Simulation summary

Calculations on the neutral gallium self-interstitial in Ga2Cu3Sc (space group No. 194) (calculated in a cell of 36 atoms) with LDA yield a density of states within about 0.4 eV of the Fermi energy of 0.340 states/eV per atom. Calculations on RhNiMo6 (space group No. 200) with rSCAN yield a density of states within about 0.4 eV of the Fermi energy of 1.121 states/eV per atom. With r2SCAN+rVV10, we obtain for aluminum substituting for indium (next to 3 Cu and 7 Ni) in In4Cu3Ni5 (space group No. 10) (1 out of 8) a density of states within about 0.4 eV of the Fermi energy of 0.492 states/eV per atom. With r2SCAN+SOC, we obtain for Ag5MgCa4 (space group No. 123) a density of states within about 0.4 eV of the Fermi energy of 0.534 states/eV per atom. With r2SCAN, we obtain for Y4Pt4GaSn5 (space group P1) a density of states within about 0.4 eV of the Fermi energy of 0.421 states/eV per atom and an Y2Pt2Ga3–Y2Pt2Sn3 mixing energy (C2/m endmembers as reference) of -3.405 meV per atom. Calculations on NiCu3Te4 (space group No. 215) with PBEsol yield a density of states within about 0.4 eV of the Fermi energy of 0.690 states/eV per atom, an arithmetic mean of the Voigt and Reuss shear moduli of 12.14 GPa, a modulus of elasticity (Hill average) of 32.42 GPa, an elastic stiffness coefficient c11 of 42.42 GPa, an elastic stiffness coefficient c12 of 27.85 GPa and an elastic stiffness coefficient c44 of 17.10 GPa. Calculations on a neutral rhodium antisite on the germanium site (3-fold site) in Rh2Pt2Ca3Ge4 (space group No. 71) (calculated in a cell of 33 atoms) with r2SCAN+SOC yield a density of states within about 0.4 eV of the Fermi energy of 0.397 states/eV per atom. Calculations on CoV2 (space group No. 140) with WC yield a density of states within about 0.4 eV of the Fermi energy of 1.214 states/eV per atom. With r2SCAN, we obtain for NbZr3HfN5 (space group No. 160) a density of states within about 0.4 eV of the Fermi energy of 0.327 states/eV per atom. Calculations on copper substituting for nickel in ZnNiY2 (space group No. 225) (25% Cu-doped) with r2SCAN yield a density of states within about 0.4 eV of the Fermi energy of 0.670 states/eV per atom. With r2SCAN, we obtain for Zn substituting for Rh in B2 RhAl (space group Pm-3m) (1 in 32) a density of states within about 0.4 eV of the Fermi energy of 0.319 states/eV per atom. Calculations on sodium substituting for strontium in GaSrSi (space group No. 109) (1 out of 10) with PBEsol yield a density of states within about 0.4 eV of the Fermi energy of 0.437 states/eV per atom. Calculations on Sn4GeSe10 (space group C2/m) with LDA yield a density of states within about 0.4 eV of the Fermi energy of 0.201 states/eV per atom. With r2SCAN, we obtain for Sn3Ge4 (space group R-3m) a density of states within about 0.4 eV of the Fermi energy of 0.045 states/eV per atom. With HSE06, we obtain for a neutral palladium vacancy (next to 2 In, 8 Pd and 2 Ti) in InPd6Ti (space group No. 123) (calculated in a cell of 32 atoms) a density of states within about 0.4 eV of the Fermi energy of 0.227 states/eV per atom. With PBEsol, we obtain for ZrHfO (space group No. 65) a density of states within about 0.4 eV of the Fermi energy of 0.508 states/eV per atom and a Zr2O–Hf2O mixing energy (P42/mnm endmembers as reference) of 0.465 meV per atom.